Q: What does r²SCAN give for a C–O defect pair (C_Si–O_i) in Si (defect charge of 0) (remark: such values missed their lab check; one k-point can split like atoms by about 0.3 eV; the frozen core may make Si's shifts 10 to 20% too large)?
A: The Si 2p binding energy shift relative to defect-free bulk in the initial-state approximation (single atom 1.1 Å from the defect centre) is 0.83 eV, the initial-state Si 2p core-level shift (CLS) in binding energy vs. pristine bulk, mean over 2 atoms 2.4 Å from the defect centre is 0.70 eV, the Si 2p binding energy shift relative to defect-free bulk in the initial-state approximation (single atom 2.9 Å from the defect centre) is 0.32 eV, the silicon 2p initial-state chemical shift in binding energy, referenced to the perfect lattice and averaged over the 2 atoms in the lower-valued of 2 distinct sets lying 3.2 Å from the centre of the defect is -0.09 eV, the initial-state Si 2p core-level binding energy shift relative to the pristine crystal for an atom 3.2 Å from the defect center (higher value of 2 inequivalent site types at that distance) is 0.51 eV and the initial-state Si 2p core-level shift (CLS) in binding energy vs. pristine bulk, mean over 2 atoms 3.4 Å from the defect centre is 0.11 eV.

Task: estimate the r²SCAN result for P on Ge's site next to P on Si's site in zinc-blende SiGe (space group F-43m) (an ordered alloy, charge 0) (remark: such values missed their lab check; one k-point can split like atoms by about 0.3 eV; the frozen core may make Si's shifts 10 to 20% too large).
Answer: initial-state Si 2p core-level shift (CLS) in binding energy vs. pristine bulk, mean over 3 atoms 3.0 Å from the defect centre 0.27 eV and initial-state Si 2p core-level shift (CLS) in binding energy vs. pristine bulk, mean over 3 atoms 5.1 Å from the defect centre -0.06 eV

Task: estimate the r²SCAN result for a C–O defect pair (C_Si–O_N) in beta-N4Si3 (charge state -1, at the N site coordinated by 3 Si at 1.73–1.74 Å) (remark: such values missed their lab check; the frozen core may make Si's shifts 10 to 20% too large).
Answer: Si 2p binding energy shift relative to defect-free bulk in the initial-state approximation (single atom 5.7 Å from the defect centre) -0.63 eV

Task: estimate the r²SCAN result for a substitutional As impurity at the O site in alpha-quartz O2Si (space group P3_221) (defect charge of +1) (remark: such values missed their lab check; the ground state's spin is unsure; the frozen core may make Si's shifts 10 to 20% too large).
Answer: initial-state Si 2p ΔBE referenced to the defect-free host (1 atom, distance to defect center 2.3 Å, algebraic minimum over 2 nonequivalent sites at that distance) 0.88 eV, initial-state Si 2p core-level binding energy shift relative to the pristine crystal for an atom 2.3 Å from the defect center (higher value of 2 inequivalent site types at that distance) 1.01 eV, Si 2p binding energy shift relative to defect-free bulk in the initial-state approximation (single atom 3.0 Å from the defect centre) 1.19 eV, Si 2p binding energy shift relative to defect-free bulk in the initial-state approximation (single atom 3.5 Å from the defect centre) 0.83 eV and Si 2p binding energy shift relative to defect-free bulk in the initial-state approximation (single atom 4.0 Å from the defect centre) 1.06 eV

Q: What does r²SCAN give for an As–O defect pair (As_Si–O_C) in 4H-CSi (4H structure, charge state +1, at the carbon site coordinated by 4 Si at 1.88 to 1.90 Å and the silicon site coordinated by 4 C at 1.88 to 1.89 Å) (remark: such values missed their lab check)?
A: The Si 2p binding energy shift relative to defect-free bulk in the initial-state approximation (single atom 2.2 Å from the defect centre) is 1.29 eV, the initial-state Si 2p ΔBE referenced to the defect-free host (1 atom, distance to defect center 2.3 Å, algebraic minimum over 2 nonequivalent sites at that distance) is 1.18 eV, the initial-state Si 2p core-level binding energy shift relative to the pristine crystal for an atom 2.3 Å from the defect center (higher value of 2 inequivalent site types at that distance) is 1.29 eV, the initial-state C 1s ΔBE referenced to the defect-free host (1 atom, distance to defect center 2.7 Å, algebraic minimum over 2 nonequivalent sites at that distance) is 0.67 eV, the C 1s BE(defective) − BE(pristine), initial state only, 2-atom mean for the higher-valued of 2 kinds of site at 2.7 Å from the defect centre is 0.77 eV and the C 1s binding energy shift relative to defect-free bulk in the initial-state approximation (single atom 2.9 Å from the defect centre) is 0.78 eV.